First-principles data

## Al1 In1 (P4/mmm)
RPBE results
remark: doubtful: the cell and its end members may not have kept one structure
energy of mixing from In and Al in the I4/mmm structure: 195.7 meV/atom